First-principles data

When the recoil ejection of SiBr3 from the surface of bare p(2×2) buckled-dimer (100) surface of silicon modified by adding 8.5 bromine atoms per square nanometer (2.623 eV center-of-mass recoil of SiBr3 along the outward normal, with its Si atom 1.48 Å below the highest atom and 1 Si-Si bond to the substrate, cell area 1.18 nm², T = 0 K, one trajectory) is calculated with r2SCAN molecular dynamics (remark: may be off, as the trajectory didn't conserve energy well), the max. SiBr3 restoring force is 1.86 eV/Å, the upward displacement of the SiBr3 at maximum restoring force is 1.26 Å, the emission angle θ with respect to the surface normal as the SiBr3 comes clear is 19 deg, the in-plane centre-of-mass kinetic energy of the SiBr3 group as it comes free is 0.01 eV, the rovibrational kinetic energy of SiBr3 as it clears the surface is 0.02 eV and the total kinetic energy of the slab atoms at the moment the SiBr3 comes clear is 0.42 eV.